DFT results

Sc3TiNi4 (P4/mmm) by r²SCAN -> real part of the dielectric constant at a wavelength of 633 nm 0.31, imaginary permittivity ε″ at 633 nm 8.6
Cr1 N4 Y2 (P21/m) by r²SCAN -> avg. Bader charge (Y) 2.08 e, avg. Bader charge (Cr) 1.73 e, avg. Bader charge (N) -1.47 e
N4 Na2 Pu1 Th1 (P2/m) by r²SCAN -> ΔE to next VB (same spin) 0.31 eV
Mo1 Nb14 Ti1 (Cmmm) by r²SCAN -> electric field gradient Vzz at Ti -0.52 ×10²¹ V/m², ηQ(Ti) 0.11, magnitude of CQ(Ti) 3.09 MHz, position of the highest-frequency peak in the titanium NQR spectrum 0.661 MHz, electric field gradient Vzz at Mo -1.16 ×10²¹ V/m², ηQ(Mo) 0.14
Cu1 F8 K1 Pb2 (P-1) by r²SCAN -> electron band mass 6.40 m_e
O1 Pt1 Sc2 Zr1 (P4/mmm) by r²SCAN -> absorption cross section per particle volume (C_abs/V) for a small sphere immersed in water, 400 to 700 nm 24 μm²/μm³, absorption cross section per particle volume (C_abs/V) for a small sphere immersed in water, 700 to 1350 nm 6.7 μm²/μm³
Au3 Sc2 Zn1 (P-3m1) by r²SCAN -> unscreened Drude plasma frequency ħω_p 4.17 eV, smallest principal Drude plasma energy ħω_p 3.79 eV, position of the lowest plasmon resonance 11.98 eV, LSPR quality factor −ε′/ε″ (λ = 633 nm) 0.71, percentage of solar radiation absorbed by an opaque slab 34 %, daylight transmittance of a 10 nm film 45 %
Co3 Mg2 O8 (P63mc) by r2SCAN+U -> atomic volume 9.8 Å3/atom